According to rev-vdW-DF2//r²SCAN+rVV10, the reaction O-InCl2* + H2O → O-InCl(OH)* + HCl (co-reactant's ligand exchange; following O-H* + InCl3 → O-InCl2* + HCl; the grafted In is bonded to one O and one OH of the surface) on hydroxylated (110) face of rutile SnO2 with 4.7 terminal OH and 4.7 bridging OH per nm² (surface cell area 1.29 nm²) (remark: not checked against measurements; sensitive to the slab's thickness) has an E_ads before reaction (negative = bound) of -0.84 eV, an energy change from the separated reactants to the separated products, at the energetically preferred site found of 0.46 eV and a reaction energy ΔE, separated reactants → adsorbed products (before desorption) of 0.19 eV. At the HSE06 level, a Ta–C defect pair (Ta(Hf)–C(O)) in monoclinic hafnia (charge +2, spin 1/2, on the O site with 3 Hf at a mean 2.08 Å, about C1 symmetry, nucleus: Hf with 6 O at 2.06 to 2.24 Å and 1 C at 2.28 Å, 2.28 Å from the atom with the most spin) (remark: hardly checked against measurements for such a metal; the isotropic part lacks core polarization) shows a Hf-177 isotropic HFCC of -13.4 MHz and a ¹⁷⁷Hf anisotropic hyperfine parameter b (A∥ = a + 2b) of 0.89 MHz. According to HSE06 ΔSCF on r²SCAN+rVV10 geometries, a surface Ge atom (bonded to 3 Ge, and to O of the adsorbate; 0.7 Å below the adsorbate-free surface's top heavy atom) beside intact adsorbed CF3COOH on bare (100)-oriented germanium surface with asymmetric dimers in a primitive (2×2) pattern (adsorption density 0.78 nm⁻²) (remark: a 3p hole stands in for the 3d one) has an E_B(Ge 3d5/2) (adsorbate-free surface E_vac = 0, calibrated to one experimental line) of 34.07 eV and a Ge 3d5/2 binding energy shift relative to the substrate peak of 0.25 eV. At the B3LYP-D4/C-PCM level, the first transition state in the aqueous cleavage of the Si-O bond of Si(OH)3-OH by water (helped by ethylenediamine) (3 further explicit waters, etchant at 1 mol/L, associative path; at this point: Si-O forms and H transfer) shows a distance between the central Si and the leaving O of 1.650 angstrom, a magnitude of the imaginary vibrational frequency of 244 1/cm, a Si···O distance for the bond being formed of 2.032 angstrom and an attack angle relative to the bond to the leaving group of 86 °. According to r²SCAN+rVV10//rev-vdW-DF2, the reaction Mo(PhEt)2* + O* → Mo(PhEt)* + cyclo[C(CH2CH3)(O)CHCHCHCHCH]* on Mo(321) precovered with 7.8 O per nm² (1.67 nm² cell, PhEt: ethylbenzene) (remark: the same calculation in rev-vdW-DF2 missed its lab check on clean surfaces' barriers; a pose with a barely broken bond is lower; an adsorbate's ring lies on the surface, and has nearly left its metal; an adsorbed state may be short-lived; the layer rearranges into a higher form than its reference, and a lower one may exist; the barrier may be far too high, as the path may not begin at the reactant's lowest pose; the path may rise further; the barrier may be too low, as DFT didn't follow the whole path; a lower path may have been missed; only an estimate, as no saddle converged) has a transition-state energy relative to the separately adsorbed reactants of 4.75 eV. At the optB88-vdW//rev-vdW-DF2 level, the reaction Ti(N(CH3)2)2Cl2* → Ti(CH3NCH2)(N(CH3)2)Cl2* + H* on Si-terminated C54-TiSi2(111) precovered with 7.3 CH3 per nm² (1.36 nm² cell) (remark: the same calculation in rev-vdW-DF2 missed its lab check on clean surfaces' barriers; the surface itself rearranges; the layer rearranges into a lower form than its reference; an adsorbed state may be short-lived; the layer has a lower arrangement that the search missed; counts from the reactant's rearranged layer; may include a further rebuilding of the surface) shows an E_TS − E_IS, with the adsorbed reactant as initial state of 1.48 eV. At the r²SCAN level, cleavage fracture on a (10-10) plane decorated with Si_N substitutional defects in tantalum mononitride in P-6m2 (WC-type structure, 2.95 Si per nm² or 1 per 4 primitive cells of the plane, neutral cell, cut between atomic planes 1.70 Å apart, with N outermost on one side and Ta on the other, with Si in the crystal before cleaving) (remark: r2SCAN probably overstates the clean faces' magnetism) shows a Si Bader charge of -0.60 e, a nearest Si–Ta separation of 2.344 angstrom and an out-of-plane expansion at the sheet of 0.20 angstrom. At the HSE06 level, a substitutional Li impurity at the Sc site (Li(Sc)) in cubic scandia (site 8a, first coordination shell 6 × O, average site–O distance 2.12 Å) (remark: a charge may not be stable; a further charge may be stable) shows a max. stable charge state q of 3 e. At the G0W0@ωB97X-D3(BJ)//ωB97X-D3(BJ) level, gaseous (SiMe2O)3 (name: hexamethylcyclotrisiloxane) shows a binding energy of occupied level 7 counted down from the HOMO, degenerate levels counted once of 13.9 eV, a binding energy of occupied level 8 counted down from the HOMO, degenerate levels counted once of 13.9 eV, a binding energy of occupied level 9 counted down from the HOMO, degenerate levels counted once of 14.2 eV, a binding energy of occupied level 10 counted down from the HOMO, degenerate levels counted once of 14.4 eV, a binding energy of occupied level 11 counted down from the HOMO, degenerate levels counted once of 14.8 eV and a binding energy of occupied level 12 counted down from the HOMO, degenerate levels counted once of 15.0 eV. According to r²SCAN+rVV10, the reaction Zr-O + NH3 → Zr-NH2 + H-O of one molecule with one Zr-O bond in glassy Zr2Al2O7 (reaction at one typical 2.17 Å bond, where the attacked Zr has 7 O ligands and the departing O binds 1 Al and 2 Zr at 97° and 107° to that bond) (remark: this method missed its lab check on reaction energies; a learned potential made the glass; other bonds change too; the search is unsure in glasses with a metal; the attacked bond doesn't fully break) has a ΔG_rxn (25 °C, each gas at 1 bar) of 3.11 eV, a ΔG_rxn (400 °C, each gas at 1 bar) of 3.76 eV and a ΔG_rxn (900 °C, each gas at 1 bar) of 4.59 eV. According to r²SCAN, AlAs in F-43m (under a constant hydrostatic pressure of 4 GPa, in shear on (111) along [11-2], other stresses relaxed, stress and strain counted from the hydrostatic state) has a strain normal to the shear plane at 1.4% shear strain of 0.0 %, a strain normal to the shear plane at 3.5% shear strain of 0.0 %, a strain normal to the shear plane at 7% shear strain of 0.0 %, a strain normal to the shear plane at 10.5% shear strain of 0.0 %, a strain normal to the shear plane at 14% shear strain of -0.1 % and a strain normal to the shear plane at 17.5% shear strain of -0.2 %. At the HSE06 ΔSCF on r²SCAN+rVV10 geometries level, a C atom (bonded to 3 H and N; one of 6 alike) of intact adsorbed Al(NMe2)3 on (0001)-oriented α-Al2O3 with its surface hydroxylated to 15.3 bridging OH per nm² (adsorption density 0.73 nm⁻²) (remark: not checked against measurements) shows a C 1s BE shift referenced to C with 3 H and one N as bonded neighbours in Al(NMe2)3 vapour of -1.82 eV. At the r²SCAN level, an O–N defect pair (O(i)–N(Si)) in diamond cubic silicon in Fd-3m (spin-polarized, total moment 1 μB at charge state 0 and 0 μB at charge state -1) shows a mass-weighted atomic displacement between the relaxed 0 and -1 charge states of 1.94 amu^½ Å and a maximum atomic displacement between charge states 0 and -1 of 0.25 angstrom. According to HSE06-D3(BJ)//r²SCAN+rVV10 with a ωB97M-V cluster correction, the etch step (*O)ZrF3 + HF(g) → *OH + ZrF4(g) (HF breaking the last Zr-O back bond; once the site has reacted with 2 HF; Zr in place of the reacting Si atom; the site also has a dative bond to *OH) on hydroxylated α-cristobalite SiO2(101) (4.9 OH/nm², single silanols) (1.63 nm² supercell) (remark: not checked against measurements) has an adsorption energy E_ads before reaction (negative = exothermic) of -0.53 eV, a net energy change from isolated reactants to isolated products of 1.08 eV, an energy of the adsorbed products relative to the separated reactants of -0.70 eV and a desorption energy E_des of the volatile product of 1.78 eV. According to HSE06, Cl at an interstitial site in a-InGaZnO4 (remark: a learned potential made the glass; not checked against measurements; a lower hop is often missed; one hop doesn't show how mobile it is) has a site-to-site standard deviation of the lowest single-hop migration barrier of Cl in charge state -1 of 0.67 eV. According to r²SCAN+rVV10//rev-vdW-DF2, the reaction RuO(cymene)* → Ru(cymene)* + O* on Ru(10-11) (cymene: p-cymene) (remark: this method puts whole depositions too far uphill; an adsorbate's ring lies on the surface, and has nearly left its metal) has a reaction energy with each species adsorbed separately of -0.25 eV.